PBEsol ΔSCF on r²SCAN+rVV10 geometries gives a surface O atom (bonded to 3 Hf; 3.9 Å below the adsorbate-free surface's top heavy atom) beside reacted GeCl4 (split into Cl3Ge (on O) and Cl (on Hf)) on a-HfO2 with OH coverage of 6.7 nm⁻² (at a coverage of 0.84/nm²) (remark: its lab check passed, but had no case like this; one small patch, and a learned potential made the glass; other products may be lower) an O 1s BE (vs. E_vac of the adsorbate-free surface, one-point calibration to experiment) of 534.33 eV and an O 1s binding energy shift relative to the substrate peak of -0.18 eV.

HSE06 ΔSCF on r²SCAN+rVV10 geometries predicts that a surface O atom (bonded to Si, and to Zr of the adsorbate; 0.4 Å below the adsorbate-free surface's top heavy atom; one of 2 alike) beside the adsorbed product of the step O-H* + O-Zr(NEtMe)3* → (O)2Zr(NEtMe)2* + HNEtMe (earlier: Zr(NEtMe)4 binds at O-H and loses NEtMe as HNEtMe) on a-SiO2 with OH coverage of 4.1 nm⁻² (at a coverage of 0.69/nm²) (remark: its lab check passed, but had no case like this; one small patch, and a learned potential made the glass; the surface is metastable, as it has a lower form; the product may have lower forms) has an O 1s BE (vs. E_vac of the adsorbate-free surface, one-point calibration to experiment) of 536.64 eV and an O 1s binding energy shift relative to the substrate peak of -1.53 eV.

PBEsol ΔSCF on r²SCAN+rVV10 geometries predicts that an O atom (bonded to C and Ir, and to Ir of the surface; one of 3 alike) of intact adsorbed Ir(acac)3 on Ir(111) (clean surface) (at a coverage of 0.63/nm²) (remark: its lab check passed, but had no case like this) has an O 1s binding energy (referenced to the Fermi level, calibrated to one measured line) of 531.53 eV.

PBEsol ΔSCF on r²SCAN+rVV10 geometries predicts that a surface O atom (bonded to 2 Al; accepting an H bond from N; 2.3 Å below the adsorbate-free surface's top heavy atom) beside reacted Zr(NEtMe)4 (turned into C12H33N4Zr (with H from the slab, on O)) on amorphous Al2O3 with 7.2 OH per nm² (coverage 0.45 per nm²) (remark: its lab check passed, but had no case like this; one small patch, and a learned potential made the glass; the surface is metastable, as it has a lower form; other products may be lower) has an O 1s BE (vs. E_vac of the adsorbate-free surface, one-point calibration to experiment) of 535.37 eV and an O 1s binding energy shift relative to the substrate peak of -0.67 eV.

HSE06 ΔSCF on r²SCAN+rVV10 geometries predicts that an O atom (in C8H20N2OTa; bonded to H and Ta; accepting an H bond from O) of the adsorbed product of the step O-Ta(NtBu)(NEt2)2* + H2O → O-Ta(NtBu)(NEt2)(OH)* + HNEt2 (earlier: Ta(NtBu)(NEt2)3 binds at O-H and loses NEt2 as HNEt2) on hydroxylated hexagonal La2O3(0001), with 10.0 OH per nm² (coverage 0.83 per nm²) (remark: its lab check passed, but had no case like this; one of several forms of this termination; the surface is metastable, as it has a lower form; the product may have lower forms; a little less sure, as it converged slowly) has an O 1s BE (vs. E_vac of the adsorbate-free surface, one-point calibration to experiment) of 535.34 eV.

HSE06 ΔSCF on r²SCAN+rVV10 geometries gives an O atom (in HI2OTi; bonded to H and Ti, and to Ti of the surface; donating an H bond to O) of the adsorbed product of the step O-TiI3* + H2O → O-TiI2(OH)* + HI (earlier: TiI4 binds at O-H and loses I as HI) on hydroxylated anatase TiO2 (001) facet with 4.7 singly coordinated OH groups per nm² (at a coverage of 0.78/nm²) (remark: its lab check passed, but had no case like this; the real surface's full reconstruction is left out; the product may have lower forms) an O 1s BE (vs. E_vac of the adsorbate-free surface, one-point calibration to experiment) of 536.54 eV and an O 1s binding energy shift relative to the substrate peak of 0.79 eV.